Computed values

With CCSD(T)-corrected RPA+rSE//r2SCAN+rVV10, we obtain for HfCl4 on amorphous SiO2 (4.1 F per nm²) (molecularly adsorbed at 0.69 per nm²) (remark: not checked against measurements; one small patch, and a learned potential made the glass; the surface is metastable, as it has a lower form) an adsorption energy, defined as E(adsorbate/surface) − E(surface) − E(free adsorbate) of -0.54 eV.
Calculations on atomic I adsorbed on Si-terminated IrSi(011) (axes b < a < c) with RPBE//rev-vdW-DF2 (remark: the same calculation in rev-vdW-DF2 missed its lab check) yield an energy of adsorption (negative = exothermic) of -2.14 eV and a formation energy w.r.t. HI(g) + H2(g) of -1.11 eV.
With RPBE-D3//r2SCAN+rVV10, we obtain for AsH3 on F-terminated monoclinic HfO2(-111), 18.3 F per nm² (molecularly adsorbed at 0.76 per nm²) (remark: not checked against measurements; the surface is metastable, as it has a lower form; a bond of the surface opens) an adsorption energy, defined as E(adsorbate/surface) − E(surface) − E(free adsorbate) of -0.31 eV.
With RPBE//rev-vdW-DF2, we obtain for Mo(CO)6 adsorbed on Si-terminated hexagonal MoSi2(10-11) (remark: the same calculation in rev-vdW-DF2 missed its lab check) an energy of adsorption (negative = exothermic) of 0.21 eV and an E_f (vs. Mo(s), CH4(g), H2O(g), H2(g)) of 11.98 eV.
With HSE06-D3//r2SCAN+rVV10, we obtain for EtCOOH adsorbed on amorphous Si3N4 with 4.3 NH2 and 4.3 NH per nm² (molecularly adsorbed at 0.86 per nm²) (remark: not checked against measurements; one small patch, and a learned potential made the glass; the surface is metastable, as it has a lower form) an adsorption energy, defined as E(adsorbate/surface) − E(surface) − E(free adsorbate) of -1.11 eV.
Calculations on SiF3CH3 on Ni-terminated δ-Ni2Si(100), indexed with b < a < c with RPBE//rev-vdW-DF2 (remark: the same calculation in rev-vdW-DF2 missed its lab check) yield an energy of adsorption (negative = exothermic) of 0.15 eV and a formation energy referenced to gas-phase CH4, SiH4, HF and H2 of -3.23 eV.
With optB88-vdW//rev-vdW-DF2, we obtain for RuOF adsorbed on Ru(0001) precovered with 5.9 I per nm² (1.02 nm² cell) (remark: the same calculation in rev-vdW-DF2 missed its lab check on clean surfaces) an energy of adsorption (negative = exothermic) of -3.97 eV and an adsorption energy penalty vs. the clean surface (positive = weaker binding) of 0.93 eV.
Calculations on AlHMe2 adsorbed on bare anatase TiO2(101) (coverage 0.86 per nm², intact) with rev-vdW-DF2//r2SCAN+rVV10 (remark: not checked against measurements; counts from the monomer, though the vapour can be largely dimers) yield an adsorption energy, defined as E(adsorbate/surface) − E(surface) − E(free adsorbate) of -1.74 eV.